Calculations on FrNiO2 (space group Cmce) with DFT-r2SCAN yield a density ρ of 6.60 g/cm^3 and an energy above the lowest-energy combination of other phases of 75 meV per atom. Calculations on As2Ge2Te5 (space group P-3m1) with G0W0 from HSE06 with spin-orbit coupling yield an E_inv (G0W0, negative for inverted bands) of 0.48 eV, a G0W0 class margin of 0.48 eV and a lasting inversion energy E_inv at the G_0W_0 level of 0.48 eV. With DFT-r2SCAN, we obtain for the (30-31) surface of Zr3N (space group P6322) a WF of 3.04 eV. With r2SCAN+rVV10, we obtain for Hf3S5 (space group P-1) a volume of 20.6 Å³/atom. Calculations on CrF7Mo (space group C2) with r2SCAN+U+rVV10 yield a formation energy from the elements of -2.84 eV atom⁻¹. Calculations on BNi2 (space group P6222) (partner: Zn(0001)) with a learned potential, on a structure that it relaxed and DFT didn't yield an adhesion work with the zinc (0001) surface predicted by a machine-learned interatomic potential on its own optimized geometry, without DFT optimization of 3.24 J m-2. With r2SCAN+rVV10, we obtain for the OTe2V2 (001) surface (space group I4/mmm) a WF of 5.12 eV. Calculations on CuO12P3Ti2 (space group Cc) with r2SCAN+U yield a net magnetization of 0.00 μB/atom. Calculations on CdMn3Se4 (space group Pmma) with DFT-HSE06 yield a largest site-resolved magnetic moment of 4.49 μ_B, a volume magnetization μ_0M of 0.00 T and an energy advantage of parallel spin alignment over the best alternative arrangement of -89 meV per magnetic atom. With r2SCAN+U, we obtain for VO (space group P-6m2) a largest site-resolved magnetic moment of 1.93 μ_B, a volume magnetization μ_0M of 0.00 T and an energy advantage of parallel spin alignment over the best alternative arrangement of -563 meV per magnetic atom. With DFT-r2SCAN, we obtain for Mn4NTi4 (space group P4/mmm) a B_0 of 106 GPa. With r2SCAN+U, we obtain for CrF7O2Tc2 (space group C2) a net magnetization of 0.00 μB/atom.